Simulation summary

theta-Al2O3, V_{O}-mediated N_{O} diffusion, path: the lowest for long-range travel along one line, charge -1 | DD-r²SCAN (remark: a rival form or path lies close; not checked against measurements) | lowest eigenvalue of the saddle-point elastic dipole tensor relative to the orientation-averaged ground state (positive for lattice expansion) -3.2 eV | intermediate principal component of the activation elastic dipole, saddle point minus orientation-averaged ground state (positive if it expands the crystal) 0.8 eV | highest principal value of the activation elastic dipole tensor (saddle point minus orientation-averaged ground state, positive for expansion) 12.1 eV
monoclinic HfO2 (No. 14), Lu_{Hf}–Ta_{Hf} complex, q = 0 | r²SCAN | O Bader charge (one atom, 4.1 Å from the defect center) -1.36 e
hydrogen interstitial near the heterointerface of an amorphous ZrO2 film on amorphous Al2O3, on the a-ZrO2 side, 1.9 Å from interface 2, bonds: 1 O at charge +1, 2 Zr at charge -1 | r²SCAN (remark: one site in one model; a metastable level in HSE06; the glass itself may hold the carrier; the H stays a proton, with its electrons on the stack's own atoms; the same calculation in HSE06 missed its lab check) | (+1/0) charge transition level above the VBM of amorphous ZrO2 3.54 eV
α-cristobalite SiO2(101) surface with 4.9 single silanol groups per nm², band of the O-H stretch of weakly hydrogen-bonded OH bonded to Si (one mode per cell) at the reacting site after the step O-Mo(NMe2)3* → O-MoH(NMe2)2* + MeN=CH2 (earlier: Mo(NMe2)4 binds at O-H and loses NMe2 as HNMe2), lateral cell size 1.6 nm² | GGA-PBEsol (remark: not checked against measurements; the product may have lower forms) | integrated IR absorption intensity per cell, polarised along the surface normal 180 km/mol
gas-phase protolysis Sc(MeCp)3 + HCOOH → Sc(HCOO)(MeCp)2 + MeCpH, MeCpH: 1-methylcyclopentadiene | transition-state theory with Eckart tunneling on ωB97M-V//ωB97X-D3(BJ) (remark: this method missed its lab check on rates; overstated, as the saddle lies below the reactants) | base-10 logarithm of the limiting high-pressure rate constant k_∞ in cm³ molecule⁻¹ s⁻¹ at 100 °C -9.7 | base-10 logarithm of the limiting high-pressure rate constant k_∞ in cm³ molecule⁻¹ s⁻¹ at 200 °C -10.6 | base-10 logarithm of the limiting high-pressure rate constant k_∞ in cm³ molecule⁻¹ s⁻¹ at 300 °C -11.3 | base-10 logarithm of the limiting high-pressure rate constant k_∞ in cm³ molecule⁻¹ s⁻¹ at 400 °C -11.8
isolated Au(ads) at step B (triangular microfacet) of Al(111) | transition-state theory on r²SCAN+rVV10 (remark: this method missed its lab check on barriers; the prefactor is assumed, and may be tenfold off; only a scale, as the barrier is under 3 kT) | exchange rate per path for step descent at 25 °C 7.6e+10 s⁻¹ | exchange rate per path for step descent at 100 °C 1.4e+11 s⁻¹ | exchange rate per path for step descent at 250 °C 2.7e+11 s⁻¹ | exchange rate per path for step descent at 400 °C 3.9e+11 s⁻¹
Ni on Si's site near the interface of pseudomorphic Si0.75Ge0.25 on Si(001), 2.1 Å into the Si0.75Ge0.25 from interface 1, at a site bonded to 4 Si | HSE (remark: one site in one model) | thermodynamic transition level ε(-1/-2) relative to the Si valence band maximum 1.05 eV | trap level depth E_c − E_t for the -1/-2 transition, relative to E_c of silicon 0.08 eV
GaAs (No. 216), substitutional C on the Ga site at the As-core undissociated 60° dislocation, Burgers vector 1/2⟨110⟩, line along ⟨110⟩, glide plane (111), core structure: glide set, with a 5/7 ring and a single period, one defect per 16.0 Å of line | dielectric-dependent r²SCAN hybrid on r²SCAN geometries (remark: the same calculation in r2SCAN missed its lab check in Si; includes the potential of a charged line, which depends on the cell) | segregation energy to the dislocation for charge state +1, sign chosen so that positive means attraction 1.38 eV
first intermediate in the aqueous oxidation of the Ge-Ge bond of Ge(OH)3-GeH3 (a cluster model of germanium) by peracetic acid with HF, 3 further explicit waters, etchant at 1 mol/L, its parts already together, multistep oxidation; at this point: adduct | B3LYP-D4/C-PCM | Ge(central)–Ge(leaving) bond length 2.438 Å | Ge–F bond distance (new bond) 1.888 Å | entering group–reaction centre–leaving group bond angle 95 degrees
pristine AlN(10-10), ordered monolayer of the carboxylic acid C9H18O2 (R-COOH → RCOO* + H*, R = octyl, H* on a surface anion), 2.59 molecules/nm², 2 per cell | rev-vdW-DF2 | number of gauche defects in the tails 0 per cell | mean number of surface anchoring bonds 2 per molecule | average length of the bonds between the molecule's oxygen and surface aluminum 1.88 Å
reaction MoCp(CO)2(NO)* + O* → MoCp(CO)(NO)* + CO2* on Mo(110) precovered with 4.6 O per nm², simulation cell of 1.75 nm² in the surface plane | harmonic transition-state theory on RPBE//rev-vdW-DF2 (remark: the barrier may be too high, as the path starts above the reactants' lowest state; may be too fast, as any rise to the separated fragments isn't counted) | log10(k_f/s⁻¹) at 200 °C, per site at unit coverages -19.7 | log10(k_f/s⁻¹) at 300 °C, per site at unit coverages -13.9 | log10(k_f/s⁻¹) at 400 °C, per site at unit coverages -9.9
Si (No. 227), As_i at the 90° Shockley partial, Burgers vector 1/6⟨112⟩, line along ⟨110⟩, glide plane (111), core structure: glide set, with the double-period reconstruction, one defect per 15.4 Å of line | r²SCAN (remark: this method missed its lab check; the core shifts or is rebuilt, so it depends on the defects' spacing) | segregation energy to the dislocation for charge state 0, sign chosen so that positive means attraction 2.94 eV | segregation energy to the dislocation for charge state +1, sign chosen so that positive means attraction 2.89 eV
zinc-blende Si0.5Ge0.5, Sn_{Ge}–V_{Si} complex, an ordered alloy, charge +1, spin 1/2, about Cs symmetry, nucleus: Ge with 3 Si at 2.40 to 2.43 Å, with the most spin | r²SCAN on HSE06 geometries (remark: sensitive to the k-mesh; the isotropic part lacks core polarization) | isotropic ⁷³Ge hyperfine constant -105 MHz | ⁷³Ge axial hyperfine parameter b (defined by A∥ = a + 2b) -13.5 MHz
amorphous In-Ga-Zn-O (In:Ga:Zn = 3:1:1), Ga atom (bonded to 4 O at 1.78 to 1.94 Å), non-defective cell, melt-quench realization 5 | HSE06 on r²SCAN geometries (remark: such values missed their lab check; a learned potential made the glass) | ⁷¹Ga quadrupolar coupling constant C_Q 22.5 MHz
CH3CHCH2(ads) → CH3CCH2(ads) + H(ads) on Al-terminated NiAl(100) | optB88-vdW//rev-vdW-DF2 (remark: the same calculation in rev-vdW-DF2 missed its lab check) | activation energy from the adsorbed reactant 1.15 eV | transition-state energy referenced to the vapour-phase reactant -0.62 eV
Ti3SiC2 (No. 194), zinc diffusion via vacancies, Si-site substitutional–vacancy pair, vacancy also on the Si site | RPBE on r²SCAN geometries (remark: the same calculation in r2SCAN missed its lab check; diffusion in real samples may be far faster) | Q with thermal equilibrium vacancies (relative to bulk Si) 2.76 eV
reaction SiCl* + H* → HCl* + Si* on Si/Ti-terminated Ti5Si3(0001) | RPBE//rev-vdW-DF2 (remark: the program warned about an electronic state; only an estimate, as no saddle converged) | activation energy relative to the separately adsorbed reactants 2.15 eV
W2C (P-31m), In migration by the vacancy mechanism, on W's site, paired with a vacancy of W | r²SCAN | Bader charge on In in the most stable configuration 0.36 e | m_In, lowest-energy state 0 μ_B | ground-state relaxation volume 1.1 Å^3 | minimum In-C distance in the ground state 2.55 Å | minimum In-W distance in the ground state 2.73 Å
aqueous scission of the Si-Si bond in SiF-Si by OH⁻ together with N(CH3)4⁺ at the corner of a 10-atom silicon cage terminated with H, a cluster model of Si (111), associative reaction path, 1 M etchant as a preformed complex, 3 added explicit waters | ωB97M-V/C-PCM//B3LYP-D4 (remark: this method missed its lab check) | Gibbs free energy of activation ΔG‡ at 25 °C for the greatest climb from the reactants or any previously reached minimum 40.9 kJ/mol | lg(k/s⁻¹) per bond from Eyring theory at 25 °C and c(preassociated etchant) = 1 mol/L 5.6
Si-N cleavage reaction in silicon nitride wet etching by aqueous H2F3⁻ (model cluster Si(NH2)F2-N(SiH3)2), 3 additional explicit water molecules, 1 M etchant, associative mechanism | r²SCAN-D4/SMD//B3LYP-D4 (remark: this method missed its lab check; the change with temperature is unreliable; ωB97M-V's Si-N barriers are far below those from measured etch rates) | base-10 logarithm of the per-bond Eyring rate in s⁻¹ at 80 °C and an etchant concentration of 1 mol L⁻¹ 7.5
TaC (No. 225), self-supporting film (orientation (110), thickness 1.11 nm), number of atomic layers N = 7 | PBEsol on rescaled r²SCAN geometries | N(E_F) 0.376 states/(eV atom)
a shorted capacitor of wurtzite Ga0.67Sc0.33N (0001) between W-ended WN(0001) electrodes, 8 cation planes thick, ordered alloy with zigzag chains of the rarer cation, NiAs-type WN strained to fit the film, single domain | PBEsol on r²SCAN+rVV10 geometries (remark: the same calculation in HSE06 missed its lab check; an interface reacted) | electron barrier Φ_e at the interface with negative bound polarization charge 0.88 eV | electron barrier height for polarization directed toward the interface 0.86 eV | E_F − E_V at the interface that the polarisation points away from 2.13 eV | Schottky barrier for holes Φ_Bp (P toward the contact) 2.15 eV
reaction chd* → cyclo[CH2CHCHCHCHCH]* + H* on Rh(111) precovered with 2.5 Me-amd per nm², 1.57 nm² cell, Me-amd: N,N'-dimethylacetamidinate, chd: 1,3-cyclohexadiene | rev-vdW-DF2 (remark: this method missed its lab check on clean surfaces' barriers; the clean surface's cell may differ in width; the clean surface's value is doubtful) | TS energy shift, covered minus clean surface, gas-referenced 0.72 eV
Ta adatom on Zn(0001) | transition-state theory on r²SCAN+rVV10 (remark: this method missed its lab check on barriers) | hopping rate per path in the easiest direction at 25 °C 0.00048 s⁻¹ | hopping rate per path in the easiest direction at 100 °C 0.78 s⁻¹ | hopping rate per path in the easiest direction at 250 °C 3500 s⁻¹ | hopping rate per path in the easiest direction at 400 °C 380000 s⁻¹